Calculated properties

Calculations on BaNbO₆ScSr (R3) with MACE-MPA-0 (machine-learned potential) yield a ΔE_f of -3.2 eV/atom.

Calculations on Ta₂W₈Zr (C2/m) with DFT-r2SCAN yield a ΔE_f of 0.0 eV/atom.

With DFT-PBEsol, we obtain for AgF₆GeTl (F4̄3m) a ΔE_f of -2.0 eV/atom.

As measured, ZnTiO3 (R-3) has a formation enthalpy of -309.1 kcal/mol (298 K). Calculations on LiNbO3-type ZnTiO3 (R3c) with DFT-r2SCAN yield a ΔE_f of -2.7 eV/atom.

With OFR2, we obtain for ordered TiW₀.₅Mo₀.₅Cr (C2/m) a ΔE_f of 0.0 eV/atom.

With DFT (LDA), we obtain for Cs2AgSiBr5Cl (I4mm) a ΔE_f of -1.5 eV/atom.

Calculations on ordered CuGaSe₀.₅Te₁.₅ (Cm) with DFT-r2SCAN yield a ΔE_f of -0.4 eV/atom.

With WC, we obtain for Mg3HgZn2S6 (P1) (P1 order with 47% unlike pairs) (remark: doubtful: it includes the strain energy of another functional's geometry) a ΔE_f of -1.1 eV/atom.

Calculations on BPd₂ (P6₃/mmc) with r2SCAN-L yield a ΔE_f of -0.1 eV/atom.

With DFT (LDA), we obtain for S₆TiW₂ (P6̄m2) (remark: doubtful: it includes the strain energy of another functional's geometry) a ΔE_f of -1.1 eV/atom.

With DFT-HSE06, we obtain for Bi₄Co₃IrTi₄ (P4̄3m) a ΔE_f of -0.3 eV/atom.

Calculations on GaO₄Ta (Immm) with DFT-PBEsol yield a ΔE_f of -2.4 eV/atom.